the reaction MoOBr* → MoBr* + O* on Mo(321) was studied in optB88-vdW//rev-vdW-DF2 (remark: this method puts whole depositions too far uphill), where its reaction energy (each species adsorbed separately) equals -0.14 eV.
the reaction cyclo[C(C(C)(CH2))CHCC(C)CHCH]* → CH2C(C)C(CHC)CHCHCC* on Ru(10-11) was studied in r2SCAN+rVV10//rev-vdW-DF2 (remark: not checked against measurements), where its reaction energy (each species adsorbed separately) equals -0.24 eV.